Task: estimate the DFT-HSE06 result for Nb3Hf2C2N3 (100) in C2/m (4.6 Å film) (remark: doubtful: it includes the strain energy of another functional's geometry).
Answer: surface energy 3.92 J/m²

Task: estimate the MACE-MPA-0 (machine-learned potential) result for HfGeO4 (100) in P-42_1m (4.6 Å film).
Answer: surface energy 0.76 J/m²

Q: What does DFT-PBEsol give for β-NaBH4 (110) in P4_2/nmc (9.0 Å film)?
A: The surface energy is 0.12 J/m².

Task: estimate the DFT-HSE06 result for CoW (11-20) in R-3m (8.0 Å film) (remark: doubtful: it includes the strain energy of another functional's geometry).
Answer: surface energy 2.92 J/m²

Q: What does PET-OMat-S (machine-learned potential) give for SnMgBaAs2 (100) in Cmc2_1 (9.1 Å film)?
A: The surface energy is 0.47 J/m².

Task: estimate the DFT-r2SCAN result for Ga2Ir2La (100) in P4/nmm (8.5 Å film).
Answer: surface energy 1.47 J/m²

Q: What does DFT-r2SCAN give for Pd4MnTi3 (110) in P4/mmm (8.7 Å film)?
A: The surface energy is 1.95 J/m².

Task: estimate the DFT-HSE06 result for the (100) surface of Zr2Pt2Ga in C2/c (4.4 Å film) (remark: doubtful: it includes the strain energy of another functional's geometry).
Answer: surface energy 1.80 J/m²

Q: What does vdW-DF3-opt2 give for Ag4SiO4 (001) in P4_2/n (4.6 Å film) (remark: doubtful: it includes the strain energy of another functional's geometry)?
A: The surface energy is 0.73 J/m².

Task: estimate the MS-PBEl result for the (110) surface of MoNiCu2 in P4mm (7.3 Å film) (remark: doubtful: it includes the strain energy of another functional's geometry).
Answer: surface energy 2.20 J/m²

Q: What does DFT-PBEsol give for AlMg2Ca3 (110) in P4/mmm (5.4 Å film)?
A: The surface energy is 0.68 J/m².

Task: estimate the DFT-HSE06 result for ordered Ga0.2Al0.8As0.2Sb0.8 (100) in Imm2 (6.4 Å film).
Answer: surface energy 0.65 J/m²